BaMgS₂O₈ (R3̄, no. 148), neutral Mg monovacancy (V_Mg), 48-atom host supercell, chemical potentials taken from the elemental phases; SevenNet-l3i5 (machine-learned potential); E_form: 9.2 eV
Ba₆Ni₅O₁₅ (R32, no. 155), substitutional Pd on the Ni site (Pd_Ni) (site 2 of 3), 1 in every 5 substituted; HSE06; calculated largest eigenvalue gap in the neighborhood of the Fermi level: 2.437 eV; calculated electronic gap between occupied and empty levels: 2.437 eV; total spin magnetic moment of the cell: 2 Bohr magnetons; largest on-site spin moment: 1.700 Bohr magnetons
RbNaCuSb (P2₁/m, no. 11); WC; calculated band gap E_g: 0.2 eV
Ta₂Fe₃Ni (R3̄m, no. 166), substitutional Sn on the Ta site (Sn_Ta), 1 in every 8 substituted; PBEsol+DMFT; largest persistent d-electron local moment in the paramagnet: 0.926 Bohr magnetons; largest instantaneous d-shell magnetic moment: 1.962 Bohr magnetons
ZrZnInAl (Pmmm, no. 47), substitutional Mg on the In site (Mg_In), 1 in every 8 substituted; BEEF-vdW (remark: doubtful: it includes the strain energy of another functional's geometry); substitutional energy: -0.2 eV
calcium nickel nitride (P4₂/mmc, no. 131), substitutional Pd on the Ni site (Pd_Ni), dopant: Pd, 25%; vdW-DF-cx; electronic DOS in a window of about ±0.4 eV centered on the Fermi energy: 0.483 states/eV per atom
SrMgCu₁₀ (Pmmm, no. 47), neutral Cu monovacancy (V_Cu) (site 5 of 5), 24-atom host supercell, chemical potentials taken from the elemental phases; PBEsol; E_form: 1.2 eV
W₆IrAl (Pm3̄, no. 200), substitutional Sn on the Al site (Sn_Al), 1 in every 4 substituted; PBEsol; substitutional energy: 1.4 eV
Ir₃Rh (C2/m, no. 12), neutral Ir monovacancy (V_Ir) (site 2 of 3), cell size N_atoms = 32; PBEsol; electronic DOS in a window of about ±0.4 eV centered on the Fermi energy: 1.043 states/eV per atom
Ga15SeN16 (R3m); HSE06; a-axis lattice constant: 12.83 Å; lattice constant c: 7.833 Å
PtNi₃Al₆ (P3m1, no. 156), (112̄0) slab, 4.1 Å slab; r²SCAN; electronic DOS in a window of about ±0.2 eV centered on the Fermi energy: 0.699 states/eV per atom
BaAg₂SiSTe₃ (Cm, no. 8), substitutional Ga on the Si site (Ga_Si), 1 in every 4 substituted; r²SCAN; substitutional energy: -0.2 eV
HfBi₃ (Cmcm, no. 63); HISS; volume: 28 Å3/atom
ThTlTe₂Br (P2₁/m, no. 11), (010) slab, 6.7 Å slab; HSE06; calculated band gap E_g: 1.9 eV
Ti2In2N (R-3m); PBEsol; electronic DOS in a window of about ±0.2 eV centered on the Fermi energy: 0.539 states/eV per atom; VRH shear modulus G: 56.59 GPa; polycrystalline Young's modulus (Hill): 145.5 GPa; elastic stiffness coefficient c11: 184.6 GPa; elastic stiffness coefficient c12: 39.09 GPa; elastic stiffness coefficient c13: 92.88 GPa
Sc4BiAs2 (P21/m), Pb substituting for Bi, 1 in 4; r²SCAN; substitutional energy: 0.5 eV